Computed values

Q: What does r²SCAN give for an O-vacancy defect close to the Al2O3 (amorphous)/ZnO(11-20) heterointerface (3.8 Å into the ZnO from interface 1, at a site bonded to 4 Zn) (remark: one site in one model; a metastable level in HSE06; the same calculation in HSE06 missed its lab check)?
A: The E(+2/+1) − EV, with EV of ZnO is 1.08 eV and the E(+1/0) − EV, with EV of ZnO is 0.39 eV.